First-principles data

Si dangling bond (backed by two Si and one Ge) with added Cl near the interface of SiO2 on Si0.5Ge0.5(001) strained to Si, in the Si0.5Ge0.5, 0.8 Å away from interface 2 by DFT (r2SCAN) (remark: one site in one model; the site was built around H, so may be tight; a lower structure may be missing; not checked against measurements) → reaction energy ΔE of passivation by atom exchange with Cl2 molecules, for a Fermi level in the middle of the Si0.5Ge0.5 band gap (ΔE < 0 if exothermic) -2.15 eV, passivation reaction energy (negative if exothermic) from HCl, releasing 1/2 H2, Fermi level at mid-gap of Si0.5Ge0.5 -1.18 eV
ordinary Si-Si bond with an additional chlorine atom close to the interface between SiO2 and Si0.75Ge0.25(001) coherently strained to Si, in the Si0.75Ge0.25, 1.6 Å away from interface 1 by DFT (r2SCAN) (remark: one site in one model; the passivant doesn't stay bonded at the defect; its depth differs with its charge; not checked against measurements) → reaction energy ΔE of passivation by atom exchange with Cl2 molecules, for a Fermi level in the middle of the Si0.75Ge0.25 band gap (ΔE < 0 if exothermic) -0.57 eV, passivation reaction energy (negative if exothermic) from HCl, releasing 1/2 H2, Fermi level at mid-gap of Si0.75Ge0.25 0.40 eV